* ZrMo2N4 (zirconium molybdenum nitride) [Pnnm, No. 58], spin-restricted: r2SCAN average volume per atom 11 A^3/atom
* Y7B3 (yttrium boride) [Pmma, No. 51]: r2SCAN average volume per atom 24 A^3/atom
* In2IrO5 (indium iridium oxide) [R-3m, No. 166]: r2SCAN average volume per atom 13 A^3/atom
* ScVCoB6 (scandium vanadium cobalt boride) [P2/m, No. 10]: r2SCAN average volume per atom 8 A^3/atom